## OH-terminated a-SiO2, 4.1 OH/nm², etch step (*O)3Si(OH) + HF(g) + NH3(g) → (*O)2SiF(OH) + *OH + NH3(g) (HF breaking the Si-O back bond, with NH3 as the proton's relay), initial d(Si–O) = 1.59, 1.61, 1.64, 1.65 Å at one Si site, 1.45 nm² supercell
transition-state theory on RPBE//r2SCAN+rVV10 results
remark: r2SCAN+rVV10 missed its lab check on barriers; one patch of a glass that a learned potential made; one site of one small amorphous model; the surface is metastable, as it has a lower form
common logarithm of the elementary-step rate constant in s⁻¹ at 25 °C, referenced to the adsorbed state: -6.2
common logarithm of the elementary-step rate constant in s⁻¹ at 250 °C, referenced to the adsorbed state: 1.8
common logarithm of the elementary-step rate constant in s⁻¹ at 600 °C, referenced to the adsorbed state: 6.0